When an O atom (bonded to 2 In and 1 Zn at 2.01 to 2.05 Å) in amorphous InGaZnO4 (cooled at 270 K/ps) (defect-free, quenched sample 5) is calculated with r2SCAN (remark: such values missed their lab check; a learned potential made the glass; the sign means little, as η is near 1), the ¹⁷O quadrupole coupling constant (C_Q) is -4.09 MHz and the EFG asymmetry parameter η is 0.97.